Computed values

compound & case & theory & remark & result \\
\hline
Ta-doped Σ7 (111) twist grain boundary in fcc Cu & substitutional solute on the Cu site, 0.86 atoms nm⁻² & PBEsol + Landauer transport & the same calculation in r2SCAN missed its lab check on pure metals' clean boundaries; the solute changed the boundary's structure; may not be converged & solute-induced increase in specific grain boundary resistance 0.115 fΩ m²; specific resistance 0.221 fΩ m²; ⟨R⟩, average electron reflection probability 19.8 %; G/A (Landauer) 0.8950 ×10¹⁵ S/m² \\
interstitial O atom at the asymmetric Σ75 interface joining (3 4̄ 0) and (2 1̄1 10) faces of fcc Ir grains, 52.2° misorientation & position 120 in the MLIP stability order of 132 sites (most stable = 1), coverage of 0.9 solute atoms per nm² & PBEsol with spin–orbit coupling + Landauer transport & the same calculation in r2SCAN missed its lab check on pure metals' clean boundaries & solute-induced increase in specific grain boundary resistance 0.052 fΩ m²; specific resistance 0.664 fΩ m²; mean electron reflection probability for incidence from the (3 4̄ 0) grain 56.5 %; mean electron reflection probability for incidence from the (2 1̄1 10) grain 55.9 %; G/A (Landauer) 0.8471 ×10¹⁵ S/m² \\
O-decorated Σ17 [001](530) symmetric tilt GB of bcc-W & interstitial site, solute coverage 1.14 atoms/nm² & PBEsol + Landauer transport & the same calculation in r2SCAN missed its lab check on pure metals' clean boundaries; the solute changed the boundary's structure; may not be converged & solute-induced increase in specific grain boundary resistance -0.070 fΩ m²; specific resistance 1.33 fΩ m²; ⟨R⟩, average electron reflection probability 55.1 %; G/A (Landauer) 0.4139 ×10¹⁵ S/m² \\
Σ9(221)[11̄0] STGB in CsCl-type RuAl with Mn substituted for Ru & solute coverage 1.25 atoms/nm² & LDA + Landauer transport & the same calculation in r2SCAN missed its lab check on pure metals' clean boundaries; what a magnetic solute adds depends strongly on the functional; may not be converged & solute-induced increase in specific grain boundary resistance 0.158 fΩ m²; specific resistance 0.974 fΩ m²; ⟨R⟩, average electron reflection probability 57.3 %; G/A (Landauer) 0.5884 ×10¹⁵ S/m² \\
Mn impurity in a Σ3(110) twist boundary of BCC Mo & substitutional solute on the Mo site, 1.19 atoms nm⁻² & PBEsol + Landauer transport & the same calculation in r2SCAN missed its lab check on pure metals' clean boundaries; the functionals differ widely on the added resistance; what a magnetic solute adds depends strongly on the functional; the functionals differ on the solute's moment; may not be converged & solute-induced increase in specific grain boundary resistance 0.058 fΩ m²; specific resistance 0.799 fΩ m²; ⟨R⟩, average electron reflection probability 48.9 %; G/A (Landauer) 0.6119 ×10¹⁵ S/m² \\
Mo at the Σ = 9 (221)[11̄0] symmetric tilt grain boundary in fcc Rh & substitutional solute on the Rh site, 2.31 atoms nm⁻² & r²SCAN + Landauer transport & this method missed its lab check on pure metals' clean boundaries; may not be converged & solute-induced increase in specific grain boundary resistance 0.099 fΩ m²; specific resistance 0.503 fΩ m²; ⟨R⟩, average electron reflection probability 53.1 %; G/A (Landauer) 1.057 ×10¹⁵ S/m² \\
Σ9(221)[11̄0] STGB in CsCl-type NiAl with Sn substituted for Ni & solute coverage 1.35 atoms/nm² & r²SCAN + Landauer transport & this method missed its lab check on pure metals' clean boundaries; a lower structure may exist; may not be converged & solute-induced increase in specific grain boundary resistance 0 fΩ m²; specific resistance 1.11 fΩ m²; ⟨R⟩, average electron reflection probability 54.0 %; G/A (Landauer) 0.4870 ×10¹⁵ S/m² \\
Ru substituting for Sc at the Σ11 (113)[11̄0] symmetric tilt grain boundary of L1₂ Al₃Sc & solute coverage 0.9 atoms/nm² & r²SCAN + Landauer transport & this method missed its lab check on pure metals' clean boundaries; may not be converged & solute-induced increase in specific grain boundary resistance 0 fΩ m²; specific resistance 1.74 fΩ m²; ⟨R⟩, average electron reflection probability 49.9 %; G/A (Landauer) 0.2868 ×10¹⁵ S/m² \\